Crystal	Space group	Functional	Result
hexagonal Al₃CeNi₂	P6/mmm	DFT (r2SCAN)	wavelength of the reflectance dip 520 nm; R_min at the reflectivity dip 42 %
Zr3Pt3Sb4	I-43d	hybrid DFT (HSE06)	calculated lowest direct bandgap 1.37 eV; calculated Eg (with SOC) 1.04 eV; calculated minimum vertical band gap in the presence of SOC 1.25 eV
monoclinic ErLiO₈W₂	P2/c	DFT (r2SCAN)	energy separation between the two highest valence bands 0.00 eV
Ca5Mo2N7	P-1	DFT (r2SCAN)	rate of change of the band gap with pressure 0.4 meV/GPa; calculated ∂Eg/∂(ln V) -0.04 eV; calculated dE_g^dir/d ln V 0.04 eV; bulk modulus −V(∂P/∂V) 82.4 GPa
trigonal FeGdO₆Te	P-31c	r2SCAN+U	electron effective mass 16.00 m₀
hexagonal In₃Mg₃NiPt₂	P-62m	DFT (r2SCAN)	calculated band gap 0.0 eV
tetragonal CCo₂MnZn	P4/mmm	DFT (r2SCAN)	m(Mn) 2.89 μ_B; m(Co) 1.31 μ_B; m(Zn) -0.09 μ_B; m(C) -0.09 μ_B
monoclinic AgBaF₄	C2/c	DFT (r2SCAN)	ΔE_hull 43 meV per atom; crystal binding energy relative to isolated atoms 4.12 eV/atom; theoretical density 5.45 g/cc
C13H15NO	P-1	r2SCAN+rVV10	first-neighbor distance r(H–N) 1.03 Å; first-neighbor distance r(C–H) 1.09 Å; first-neighbor distance r(C–O) 1.24 Å; first-neighbor distance r(C–C) 1.38 Å
triclinic C₆H₁₄CuN₄O₁₂	P-1	r2SCAN+rVV10	shear modulus G 11.7 GPa; tensile modulus 30.3 GPa; Poisson's ratio 0.30; theoretical density 2.08 g/cc; bulk modulus −V(∂P/∂V) 16.4 GPa; universal anisotropy index A^U 6.6
tetragonal HfMnRh₂	P4/mmm	DFT (r2SCAN)	shear modulus G 82.1 GPa; tensile modulus 215 GPa; Poisson's ratio 0.31; theoretical density 11.7 g/cc; bulk modulus −V(∂P/∂V) 188 GPa; universal anisotropy index A^U 0.57
ScZrPdCu	F-43m	DFT (r2SCAN)	atomic volume 18 A^3/atom
CrRh2Al8	Immm	DFT (r2SCAN)	relative change in magnetic moment per unit volumetric strain, (dM/M)/(dV/V) 8.12; bulk modulus −V(∂P/∂V) 125 GPa
Ta2RhCu	P4mm	DFT (r2SCAN)	Ta 5d contribution to N(EF) in states per eV per Ta atom 0.63; Rh 4d contribution to N(EF) in states per eV per Rh atom 0.53; Cu 3d contribution to N(EF) in states per eV per Cu atom 0.091
orthorhombic GaNa₅O₄	Pbca	DFT (r2SCAN)	calculated band gap 3.0 eV
monoclinic AsAuLa₄S₂	P2/m	r2SCAN+rVV10	elastic constant C44 45.2 GPa; elastic constant C55 40.0 GPa; elastic constant C66 34.3 GPa; elastic constant C15 -14.2 GPa; elastic constant C25 12.7 GPa; elastic constant C35 -1.0 GPa